Simulation summary

Within DFT (PBE), ordered In₀.₆Ga₀.₄P (I4̄m2, tetragonal) (+2.4% uniaxial strain parallel to [100]) is found to have a hole mass (harmonic mean over directions) of 0.143 m_e, an energy relative to the unstrained cell of 3.963 meV/atom and a uniaxial stress, positive in tension of 2.215 GPa.
PbH₂ (P4₁2₁2, tetragonal) was studied in DFT-LDA, where its hole mass (harmonic mean over directions) equals 1.617 m_e.
Within PBE+D3(BJ), ordered Ga₀.₂₅Al₀.₇₅As₀.₂₅Sb₀.₇₅ (Cm, monoclinic) (+2% biaxial strain parallel to (100), zero out-of-plane strain) (remark: doubtful: the gap is so narrow that the bands may be inverted) is found to have a hole mass (harmonic mean over directions) of 0.095 m_e.
Within DFT (PBEsol), Mg2Cd3Zn3O8 (P3m1) (+2.4% uniaxial strain along [0001]) (remark: doubtful: the gap is so narrow that the bands may be inverted) is found to have a hole mass (harmonic mean over directions) of 0.493 m_e.
Within r²SCAN+D3(BJ), GaB3N4 (Imm2) (at 3 GPa) (remark: doubtful) is found to have a hole mass (harmonic mean over directions) of 0.741 m_e.
ordered Ga₀.₂₅Al₀.₇₅N (Cm, monoclinic) (-2.25% biaxial strain parallel to (001), zero out-of-plane strain) was studied in DFT (PBEsol), where its hole mass (harmonic mean over directions) equals 0.683 m_e, its energy relative to the unstrained cell equals 16.96 meV/atom and its mean in-plane stress, positive in tension equals -11.64 GPa.
Within DFT (PBEsol), SrHCl (P63/mmc) (remark: doubtful) is found to have a hole mass (harmonic mean over directions) of 0.732 m_e.
Within DFT-LDA, CLYC (YLiCs₂Cl₆) (+2% uniaxial strain parallel to [110]) (remark: doubtful) is found to have a hole mass (harmonic mean over directions) of 1.544 m_e.
SnSiO4 (Cc) was studied in DFT (PBEsol) (remark: doubtful), where its hole mass (harmonic mean over directions) equals 3.899 m_e.
SrCaAsI (Pmm2) (-0.5% biaxial strain in the (001) plane) was studied in DFT (PBEsol), where its hole mass (harmonic mean over directions) equals 0.858 m_e, its energy relative to the unstrained cell equals 0.115 meV/atom and its mean in-plane stress, positive in tension equals -0.074 GPa.
Within DFT-LDA, AlScYN₃ (Cm, monoclinic) (+3% uniaxial strain parallel to [010]) (remark: doubtful: the gap is so narrow that the bands may be inverted) is found to have a hole mass (harmonic mean over directions) of 0.415 m_e.
Within r2SCAN meta-GGA, ordered SrTi₀.₅Hf₀.₅O₃ (Amm2, orthorhombic) (remark: doubtful) is found to have a hole mass (harmonic mean over directions) of 1.354 m_e.
ordered Ba₀.₅Sr₀.₅HfO₃ (Amm2, orthorhombic) (+2% biaxial strain parallel to (001)) was studied in DFT-LDA (remark: doubtful), where its hole mass (harmonic mean over directions) equals 1.219 m_e and its energy relative to the unstrained cell equals 11.42 meV/atom.
Within mBJ, Zn₃Cd₂MgO₆ (Cm, monoclinic) (+3.6% biaxial strain parallel to (100)) is found to have a hole mass (harmonic mean over directions) of 1.329 m_e.
ordered W₀.₇₅Mo₀.₂₅S₀.₅Se₁.₅ (Pm, monoclinic) (+1.5% uniaxial strain parallel to [010]) was studied in GFN1-xTB (tight binding), where its hole mass (harmonic mean over directions) equals 0.734 m_e, its energy relative to the unstrained cell equals 2.084 meV/atom and its uniaxial stress, positive in tension equals 2.373 GPa.
Ga3AlN4 (Amm2) was studied in DFT (PBE), where its hole mass (harmonic mean over directions) equals 0.445 m_e.
Within DFT (PBEsol), V₄BiLiO₁₂ (P1̄, triclinic) (5 GPa) is found to have a hole mass (harmonic mean over directions) of 0.852 m_e.
Within AM05, CaLiP (P6̄2m, hexagonal) (-1% biaxial strain parallel to (0001)) is found to have a hole mass (harmonic mean over directions) of 0.314 m_e, an energy relative to the unstrained cell of 1.308 meV/atom and a mean in-plane stress, positive in tension of -1.088 GPa.
Within DFT (PBEsol), ordered LiTa₀.₅Nb₀.₅O₃ (Fm3̄m, cubic) (2.5 GPa) (remark: doubtful) is found to have a hole mass (harmonic mean over directions) of 1.610 m_e.
Within DFT (PBEsol), ordered Zr₀.₅Ti₀.₅O₂ (P2₁/m, monoclinic) (9 GPa) (remark: doubtful) is found to have a hole mass (harmonic mean over directions) of 1.165 m_e.
Within GFN1-xTB (tight binding), ordered MoS₁.₅Se₀.₅ (P3̄m1, trigonal) (strained +4.5% in shear between [11̄00] and [112̄0]) is found to have a hole mass (harmonic mean over directions) of 1.090 m_e, an energy relative to the unstrained cell of 6.028 meV/atom and a shear stress of 2.321 GPa.
Hf₂N₂O (I4/mmm, tetragonal) was studied in PBE+U (remark: doubtful), where its hole mass (harmonic mean over directions) equals 0.547 m_e.
Within DFT (PBEsol), Zr₂LaKO₆ (Pmm2, orthorhombic) (remark: doubtful) is found to have a hole mass (harmonic mean over directions) of 2.079 m_e.
Within PW91, AgVO3 (Fd-3m) is found to have a hole mass (harmonic mean over directions) of 0.749 m_e.
Within DFT (PBEsol), ordered Hf₀.₂₅Zr₀.₅Ti₀.₂₅Se₂ (Amm2, orthorhombic) (remark: doubtful: the gap is so narrow that the bands may be inverted) is found to have a hole mass (harmonic mean over directions) of 0.240 m_e.
Within r2SCAN meta-GGA, SnZrPb₂O₆ (P4mm, tetragonal) is found to have a hole mass (harmonic mean over directions) of 0.705 m_e.
Li2Hf2O5 (P4/mmm) was studied in DFT-LDA, where its hole mass (harmonic mean over directions) equals 1.635 m_e.
Ca2HfZrO6 (P4/mmm) was studied in revTPSS (remark: doubtful), where its hole mass (harmonic mean over directions) equals 1.255 m_e.
BiNaSSe (I4₁md, tetragonal) (-1.5% biaxial strain parallel to (110)) was studied in DFT (PBE), where its hole mass (harmonic mean over directions) equals 0.142 m_e, its energy relative to the unstrained cell equals 2.594 meV/atom and its mean in-plane stress, positive in tension equals -1.024 GPa.
Within rev-vdW-DF2, Ge4SSe2Te (Pm) is found to have a hole mass (harmonic mean over directions) of 0.524 m_e.
Within DFT (PBEsol), CsNaF2 (R-3m) (+0.5% biaxial strain in the (0001) plane) (remark: doubtful) is found to have a hole mass (harmonic mean over directions) of 2.270 m_e.
Within DFT (PBE), 8H-ZnS is found to have a hole mass (harmonic mean over directions) of 0.396 m_e. Experimentally, ZnS (phase not stated) has a hole mass of 0.58 m_e.